Computed values

Within ωB97M-V//ωB97X-D3(BJ), the gas-phase dissociative ionization e⁻ + Ni(EtCp)F → NiF⁺ + EtCp + 2 e⁻ (remark: not checked against measurements) is found to have a thermodynamic threshold energy at 0 K of 12.73 eV.

Within HSE, molecular H<sub>2</sub> trapped interstitially in an amorphous In/Ga/Zn oxide, In:Ga:Zn = 3:2:1 (averaged over void-adjacent sites) (remark: a learned potential made the glass; not checked against measurements) is found to have a minimum ΔE‡ for H<sub>2</sub> → M–H + OH in one hop (charge state 0) of 0.55 eV and a lowest single-hop diffusion barrier for H<sub>2</sub> (q = 0) of 1.06 eV.